Calculated properties

## Nb₃LiO₈ in Cmcm, orthorhombic, V_O, site 4c at 0 0.92 0.25, in the growth that favours it most
r²SCAN with HSE06 band edges results
remark: further charges may be stable
formation energy with Fermi level in mid gap: -0.53 eV

## SnPtCa in Pnma, orthorhombic, (100) slab, Ca termination above Sn
r²SCAN results
outer atoms move out from slab middle (Ca): -0.27 Å

## AgMg2GaS4 in I-42m, Ag vacancy
r²SCAN with HSE06 band edges results
remark: further charges may be stable
zero phonon line (electron capture at charge 0): 2.70 eV

## CdAs₂ in I4₁22, tetragonal, Si_As, in the growth that favours it most
r²SCAN+rVV10 with HSE06 band edges results
formation energy with Fermi level at valence band top (charge 0): 1.81 eV
formation energy with Fermi level at valence band top (charge -1): 1.82 eV

## Lu2Si2O7 in C2/m, interstitial O
DD-RSH-CAM results
zero phonon line (hole capture at charge -1): 4.31 eV
relaxation energy (hole capture at charge -1): 4.21 eV

## Mg2ZnN2 in I4/mmm, (001) surface, ending in Mg over N
r²SCAN results
surface energy: 1.16 J/m²

## α-quartz SiO2 in P3221, Hf on Si's site
HSE06 results
net spin moment (charge 0): 0 μB

## VMo₀.₂₅P₀.₇₅O₅ in P4/n, tetragonal, random solid solution
r²SCAN+U+rVV10 results
formation energy: -2.29 eV per atom